compound; space group; system; functional; result
Ba₂WMoO₈; I-4, no. 82; -; DFT-r2SCAN; electronic permittivity by r2SCAN 3.32
orthorhombic CsSnBr₃; Pnma, no. 62; -; HSE06+D3; volume 37.5 Å³ per atom
Hf₂ZrO₆(311) surface; P2₁/c, no. 14; -; DFT-r2SCAN; surface energy 1.43 J/m²
BaSrCaH₄Cl₂; P4/nmm, no. 129; -; DFT-r2SCAN; formation energy -1.41 eV per atom
Re2OsGeAs6; I4/mmm; -; r²SCAN+rVV10; "density 10.73 g/cm³; energy above competing phases 149 meV/atom; cohesive energy 4.70 eV/atom; states at Fermi level 0.40 per eV per atom"
Na3Ga3SiSe8; P4/nbm; metal: Na; r²SCAN+rVV10; "reduction limit against Na 1.88 V; capacity for Na of the first step of reduction 29 mAh/g; oxidation limit against Na 2.22 V; capacity for Na of the first step of oxidation 29 mAh/g"
Mg₂HfZrO₆; R3, no. 146; -; DFT-HSE06; static dielectric constant 14.5
MgZnHfO₄; P4₁22, no. 91; -; DFT-r2SCAN; magnetic moment 0.00 μB per atom